GaSb3O6 (P2_1/c, monoclinic) was studied in hybrid DFT (HSE06), where its calculated smallest direct band-gap energy Eg,dir equals 3.15 eV.